rev-vdW-DF2 run on unmodified ruthenium (0001), ordered monolayer of the phosphonic acid C12H11O3P (R-PO(OH)2 → RPO3H* + ½ H2, R = biphenyl-4-yl) (remark: this kind of calculation missed its lab check) finished: molecular areal density of lowest energy per molecule (candidates 3.17, 3.97 and 4.54) = 3.97 molecules/nm²
r²SCAN+rVV10 run on Ta2O5 glass, reaction Ta-O + H2 → Ta-H + H-O of one molecule with one Ta-O bond, in the product state for one representative 2.05 Å Ta–O bond, attacked Ta initially coordinated by 6 O, leaving O by 3 Ta at 108° and 124° to that bond (remark: a learned potential made the glass; reducing the cations instead may be far more favourable; the attacked bond doesn't fully break) finished: Bader charge on the attacked Ta atom = 2.83 e, partial charge (Bader) on the leaving O = -1.30 e, Bader charge on the attacking H atom of the molecule = -0.43 e, partial charge (Bader) on the transferred H = 0.64 e
HSE06 run on RuHfP (P-62m), relaxed using the r2SCAN functional finished: G/A (ballistic) across (0001) = 0.527 ×10¹⁵ S/m², G/A (ballistic) across (10-10) = 0.285 ×10¹⁵ S/m², G/A (ballistic) across (11-20) = 0.285 ×10¹⁵ S/m², G/A (ballistic) across (10-11) = 0.474 ×10¹⁵ S/m²
PBEsol run on TiO2:La,F (rutile, 2 La_Ti + 2 F_O in 8 f.u.), stress-free P1 phase, most stable arrangement tested, ideal rutile frame with a ≤ b, single-domain state at fixed strain and 0 K (remark: the same calculation in r2SCAN+rVV10 missed its lab check; the rutile cell is partly reconstructed; undoped rutile TiO2 comes out much too soft) finished: large-signal permittivity along c over ±1 MV/cm = 46.3, field-induced polarisation along c at 1 MV/cm, stiffer sense = 3.96 μC/cm2, capacitive energy density on charging to 1 MV/cm along +c or −c, whichever is dielectrically stiffer = 1.97 J/cm³, P(1 MV/cm) − P(0) along c in the softer sense = 4.06 μC/cm2, dielectric energy storage density at 1 MV/cm along the more polarizable of the +c and −c directions = 2.04 J/cm³